According to HISS, a Si dangling bond (backed by three O) near the interface of nitrided SiO2 on Si0.75Ge0.25(110) strained to Si (depth in a-SiO2 = 6.1 Å, relative to interface 1) (remark: one site in one model; shallow levels aren't counted) has a stable charge state at the VBM of Si0.75Ge0.25 of 1 e and a stable charge state at the CBM of Si0.75Ge0.25 of 0.00 e.

According to HISS, interstitial H near the interface of Si0.75Ge0.25 strained to Si(001) (1.3 Å into the Si from interface 1, bonded to 2 Si at charge +1, bonded to 1 Si at charge -1) (remark: one site in one model; shallow levels aren't counted) has a stable charge state at the VBM of Si0.75Ge0.25 of 1 e and a stable charge state at the CBM of Si0.75Ge0.25 of -1 e.